Computed values

1. Cs$_{2}$CuAs (#63): HSE06 computed electronic band gap 1.7 eV
2. gallium orthophosphate (GaPO$_{4}$) (#9): r2SCAN + spin-orbit coupling VB spin splitting 5 meV, conduction-band spin splitting 0.00 meV
3. C$_{6}$H$_{8}$Cl$_{2}$N$_{2}$Pd (#13): r2SCAN+rVV10 ΔH$_{f}$ -0.2 eV/atom
4. La6P2TeSe3 (C2/m): r2SCAN+rVV10 ΔH$_{f}$ -2.1 eV/atom
5. NpHCl5 (C2/c): r2SCAN+rVV10 intralayer hole effective mass 3.1 mₑ, m$_{dh}$* 3.8 mₑ, effective DOS N$_{v}$ (T = 300 K) 1.9e+20 cm^-3, energy separation to the next valence band of the same spin 0.05 eV, energy distance to the opposite-spin VBM 1.13 eV
6. RbCu$_{2}$HfCl$_{8}$ (#2): r2SCAN+U+rVV10 V$_{zz}$(Rb) -4.02 ×10²¹ V/m², rubidium electric field gradient (EFG) asymmetry parameter 0.30, magnitude of the Rb quadrupole coupling constant 13.0 MHz, highest nuclear quadrupole resonance frequency of rubidium 6.59 MHz, V$_{zz}$(Cu) -6.68 ×10²¹ V/m², copper electric field gradient (EFG) asymmetry parameter 0.43
7. La$_{4}$Te$_{7}$ (#111): r2SCAN+rVV10 400–700 nm absorption cross section per volume of a sphere in water in the small-particle limit 5.9 μm²/μm³, 700–1350 nm absorption cross section per volume of a sphere in water in the small-particle limit 12 μm²/μm³
8. NiIr$_{2}$ (#71): r2SCAN Fermi-level DOS projected onto Ni 3d orbitals (per eV per Ni atom) 0.95, Fermi-level DOS projected onto Ir 5d orbitals (per eV per Ir atom) 0.98
9. HfMnRu$_{2}$ (#123): r2SCAN unsigned on-site spin magnetic moment (Mn, w/ SOC) 3.68 μ_B, total spin magnetization with SOC 3.42 μB per formula unit
10. RhPdAuSn (#47): r2SCAN imaginary dielectric function ε$_{2}$ (interband only) at 3 eV 14, imaginary dielectric function ε$_{2}$ (interband only) at 5 eV 7.7
11. Sc$_{6}$PdAg$_{5}$ (#65): r2SCAN imaginary dielectric function ε$_{2}$ (interband only) at 0.5 eV 65, imaginary dielectric function ε$_{2}$ (interband only) at 0.75 eV 19, imaginary dielectric function ε$_{2}$ (interband only) at 1 eV 8.0, imaginary dielectric function ε$_{2}$ (interband only) at 1.25 eV 6.2, imaginary dielectric function ε$_{2}$ (interband only) at 1.5 eV 6.7, imaginary dielectric function ε$_{2}$ (interband only) at 2 eV 5.7
12. PtC$_{10}$N$_{2}$H$_{8}$Cl$_{2}$F$_{2}$ (#2): r2SCAN+rVV10 E$_{coh}$ with spin-orbit coupling 4.89 eV/atom